Computed values

Calculations on MnMgGeO₄ (space group Pnma) with r2SCAN+U yield a bulk modulus of 121 GPa.

Calculations on SnGdI₈O₂₃Cl (space group P1) with r2SCAN+rVV10 yield a shear modulus of 17 GPa and a Young's modulus of 44 GPa.

Calculations on Ga₂TlCsS₄ (space group C2/c) with the study of doping limits (r2SCAN, against HSE06's band edges) yield a n-type doping limit below the conduction-band bottom of 0.93 eV.

With HSE06, we obtain for Ni₃Ca₄O₁₀ (space group Pbca) a computed band gap of 0.66 eV.

Calculations on tetragonal CoRh₂Sb with r2SCAN yield a volume of 14.6 Å³ per atom.

With r2SCAN, we obtain for a (101̄4)-oriented ZrCeC₂ surface (space group R3̄m) a surface energy of 1.11 J/m².

With PBEsol, we obtain for NbTaC₂ (space group P6₃/mmc) a net moment of 0.00 μB per atom.

With r2SCAN, we obtain for CaCoPt5Sb (space group P4/mmm) a shear modulus of 67 GPa and a Young's modulus of 176 GPa.

With scattering in proportion to the density of states in r2SCAN with spin-orbit coupling, we obtain for OsAs₂Se (space group P2₁/c) (temperature: 300, doping: 20) a Seebeck coefficient with 10²⁰ electrons per cm³ at 300 K, with scattering in proportion to the density of states of -21 μV/K and a Seebeck coefficient with 10²⁰ holes per cm³ at 300 K, with scattering in proportion to the density of states of -10 μV/K.

Calculations on AlCu₄ (space group P2₁3) (element: Al) with r2SCAN yield a surface energy of the lowest termination of the easiest face of 1.66 J/m², a work function of the lowest termination of the easiest face of 4.56 eV and a share of Al in the easiest face as seen from above of 30 %.

Calculations on the neutral Zn vacancy in ZnMgBa₂As₂F₂ (space group P4̄m2) (zinc-rich environment) with r2SCAN yield a defect formation energy of 2.48 eV.

With r2SCAN+rVV10, we obtain for the (101) surface of NaReO4 (space group I41/a) (remark: about 1.1 eV more on a face of like energy) a semilocal ionisation energy of 7.31 eV and a semilocal electron affinity of 3.34 eV.

With HSEsol, we obtain for SrZn15SnGe15Sb32 (space group P-4) a density of 5.55 g/cm³ and an energy above competing phases of 82 meV/atom.

With PBE0, we obtain for TiHfCa₂O₆ (space group P2₁/c) a computed least direct gap of 5.42 eV, a density of 5.62 g/cm³ and an energy above competing phases of 12 meV/atom.

With the study of a defect in HSE06 (with r2SCAN's lattice and size correction), we obtain for a H interstitial in BiMg₂KTe (space group Pnma) a defect's donor level by HSE06, below the conduction-band bottom of 0.86 eV, a defect's acceptor level by HSE06, above the valence-band top of 0.42 eV, a defect's deepest level by HSE06, from the nearer band edge of 0.42 eV and a formation energy of interstitial H⁺ at the valence-band top, from H2 gas, by HSE06 of 1.13 eV.

Calculations on the neutral Zn vacancy in VTaZn₂La₄O₁₂ (space group P1̄) (zinc-rich environment) with r2SCAN yield a defect formation energy of 0.77 eV.

With r2SCAN, we obtain for V₂InSr₂TlO₁₀ (space group P1̄) a density of 5.39 g/cm³, an energy above competing phases of 17 meV/atom and a cohesive energy of 5.34 eV/atom.

Calculations on a (111)-oriented AlCuTh₂ surface (space group Amm2) with r2SCAN yield a surface energy of 1.14 J/m².

Calculations on Hf₃Bi₂Rb₂S₁₀ (space group C2/m) with r2SCAN+rVV10 yield a volume of 28.3 Å³ per atom.

Calculations on IrRh₅Se₈ (space group P2/m) with r2SCAN yield a shear modulus of 62 GPa and a Young's modulus of 161 GPa.

Calculations on a (100)-oriented GeSiSe₃ surface (space group P2₁/c) with r2SCAN+D4 yield an ionization potential of 5.80 eV.

Calculations on Ni₂FeTe (space group Amm2) with r2SCAN yield a density of 8.21 g/cm³, an energy above competing phases of 79 meV/atom, a cohesive energy of 4.14 eV/atom and a states at Fermi level of 0.63 per eV per atom.

With r2SCAN, we obtain for a (0001)-oriented Mo₆C₅ surface (space group P6₃/mmc) a work function of 4.75 eV.

Calculations on Fe₁₅CdMgGe₇O₃₂ (space group R3m) with r2SCAN+U yield a density of 5.46 g/cm³ and an energy above competing phases of 21 meV/atom.